When ordered Zr₀.₇₅Ti₀.₂₅Te₂ in R-3m, No. 166 (at p = 1 GPa) is calculated with HSEsol, the calculated energy band gap is 0.00 eV.
We ran B1WC on Ag2PdF3Br in Amm2 (on the lattice of K2PdF3Br) and found that its calculated energy band gap is 2.09 eV.
When Ir1 Ni1 P1 in P4/nmm, No. 129 is calculated with PBEsol+DMFT, the calculated energy band gap is 0.00 eV.
We ran PBEsol on C1 V2 in P-3m1, No. 164 (-1.2% [0001] uniaxial strain) and found that its calculated energy band gap is 0.00 eV. Experiment gives unstrained VC0.5 (alloy, orthorhombic, Pbcn) a band gap of 0 eV (a metal, no gap).